## HCl on AlN(101̄0) (F on every top Al, H on every top N, one each), molecular adsorption, coverage 1.08 nm⁻²
rev-vdW-DF2//r2SCAN+rVV10 results
remark: not checked against measurements
adsorbate binding energy Eb (more negative = stronger binding): -0.37 eV